Simulation summary

Compound & Symmetry & Theory & Remark & Calculated electronic band gap [eV] & lab value \\
\hline
PrScO3 & Pnma & r²SCAN & 4f levels left out & 4.87 & band gap = 4.74 eV \\